{"formula": "Nd2Zr2O7", "sg": "Fd-3m", "xc": "BLYP", "remark": "the highest of several", "zone-center LO phonon frequency [cm^-1]": 630}